First-principles data

Experimentally, TiB2 (P6/mmm) has a bulk modulus of 237 GPa. Calculations on AlB2-type titanium diboride with PBEsol, Reuss's bound at 300 K yield a PBEsol-calculated K_Reuss at room temperature of 254 GPa.
With DFT-HSE06, we obtain for orthorhombic ClK2NbO3 [Aem2, no. 39] a computed E_gap of 3.44 eV.